Task: estimate the DFT-r2SCAN result for Ti5Pt (Cmmm).
Answer: Ti 3d partial density of states at the Fermi level per eV per Ti atom 0.67 and Pt 5d partial density of states at the Fermi level per eV per Pt atom 0.14

Q: What does DFT-r2SCAN give for V3Al (P4/mmm)?
A: The V 3d partial density of states at the Fermi level per eV per V atom is 0.55 and the Al 3p partial density of states at the Fermi level per eV per Al atom is 0.087.

Task: estimate the DFT-r2SCAN result for SrMg2Ag2 (I4/mmm).
Answer: Sr 4d partial density of states at the Fermi level per eV per Sr atom 0.93 and Ag 4d partial density of states at the Fermi level per eV per Ag atom 0.032

Task: estimate the DFT-r2SCAN result for Y2Au5Al3 (Cmc21).
Answer: Y 4d partial density of states at the Fermi level per eV per Y atom 0.70, Au 5d partial density of states at the Fermi level per eV per Au atom 0.092 and Al 3p partial density of states at the Fermi level per eV per Al atom 0.45

Q: What does DFT-r2SCAN give for Ca3Y3MnS8 (R-3m)?
A: The Ca 3d partial density of states at the Fermi level per eV per Ca atom is 0.26, the Y 4d partial density of states at the Fermi level per eV per Y atom is 0.58, the Mn 3d partial density of states at the Fermi level per eV per Mn atom is 0.054 and the S 3p partial density of states at the Fermi level per eV per S atom is 0.023.

Q: What does DFT-r2SCAN give for CaAu8Sb3 (P1)?
A: The Ca 3d partial density of states at the Fermi level per eV per Ca atom is 0.21, the Au 5d partial density of states at the Fermi level per eV per Au atom is 0.091, the Sb 5s partial density of states at the Fermi level per eV per Sb atom is 0.065 and the Sb 5p partial density of states at the Fermi level per eV per Sb atom is 0.55.

Q: What does DFT-r2SCAN give for TiS (Pnma)?
A: The Ti 3d partial density of states at the Fermi level per eV per Ti atom is 0.78 and the S 3p partial density of states at the Fermi level per eV per S atom is 0.045.

Task: estimate the DFT-r2SCAN result for Y2Pd9Zn (P4/mmm).
Answer: Y 4d partial density of states at the Fermi level per eV per Y atom 0.44, Pd 4d partial density of states at the Fermi level per eV per Pd atom 0.73 and Zn 3d partial density of states at the Fermi level per eV per Zn atom 0.014

Task: estimate the DFT-r2SCAN result for Ir4AgB3 (Pmmm).
Answer: Ir 5d partial density of states at the Fermi level per eV per Ir atom 0.48, Ag 4d partial density of states at the Fermi level per eV per Ag atom 0.093 and B 2p partial density of states at the Fermi level per eV per B atom 0.10

Q: What does DFT-r2SCAN give for MoMn5Co6 (Immm)?
A: The Mo 4d partial density of states at the Fermi level per eV per Mo atom is 0.70, the Mn 3d partial density of states at the Fermi level per eV per Mn atom is 0.41 and the Co 3d partial density of states at the Fermi level per eV per Co atom is 0.36.

Q: What does DFT-r2SCAN give for ordered In2.5Ga0.5Sn (Pbam)?
A: The In 5s partial density of states at the Fermi level per eV per In atom is 0.13, the In 5p partial density of states at the Fermi level per eV per In atom is 0.29, the Ga 4s partial density of states at the Fermi level per eV per Ga atom is 0.12, the Ga 4p partial density of states at the Fermi level per eV per Ga atom is 0.28, the Sn 5s partial density of states at the Fermi level per eV per Sn atom is 0.088 and the Sn 5p partial density of states at the Fermi level per eV per Sn atom is 0.46.

Q: What does DFT-r2SCAN give for SrFeCoSi2 (I-4m2)?
A: The Sr 4d partial density of states at the Fermi level per eV per Sr atom is 0.24, the Fe 3d partial density of states at the Fermi level per eV per Fe atom is 0.87, the Co 3d partial density of states at the Fermi level per eV per Co atom is 0.38 and the Si 3p partial density of states at the Fermi level per eV per Si atom is 0.20.

Q: What does DFT-r2SCAN give for Ti12Nb6Ir (R-3)?
A: The Ti 3d partial density of states at the Fermi level per eV per Ti atom is 0.76, the Nb 4d partial density of states at the Fermi level per eV per Nb atom is 0.55 and the Ir 5d partial density of states at the Fermi level per eV per Ir atom is 0.25.

Task: estimate the DFT-r2SCAN result for NdPd2Si2 (I4/mmm).
Answer: Nd 5d partial density of states at the Fermi level per eV per Nd atom 0.60, Pd 4d partial density of states at the Fermi level per eV per Pd atom 0.31 and Si 3p partial density of states at the Fermi level per eV per Si atom 0.32

Task: estimate the DFT-r2SCAN result for Sc6Pd5 (Cmmm).
Answer: Sc 3d partial density of states at the Fermi level per eV per Sc atom 0.60 and Pd 4d partial density of states at the Fermi level per eV per Pd atom 0.14

Task: estimate the DFT-r2SCAN result for MnAu5Zn6 (Immm).
Answer: Mn 3d partial density of states at the Fermi level per eV per Mn atom 0.50, Au 5d partial density of states at the Fermi level per eV per Au atom 0.061 and Zn 3d partial density of states at the Fermi level per eV per Zn atom 0.005